r2SCAN+rVV10 run on Ga1 Se1 Si1(0001) [R-3m] finished: surface energy = 0.13 J/m2
r2SCAN meta-GGA run on Ba1 P2(10-2) [P21/c] finished: surface energy = 0.61 J/m2
r2SCAN+rVV10 run on Ag2 Ba1 Te2(210) [Pnma] finished: surface energy = 0.56 J/m2
r2SCAN meta-GGA run on LiPdCu [P4mm], (001) surface finished: surface energy = 1.04 J/m2